monoclinic ordered AlP0.25As0.5Sb0.25 in Pm, +0.8% [001] uniaxial strain by DFT (LDA) => volume 23.2 Å³/atom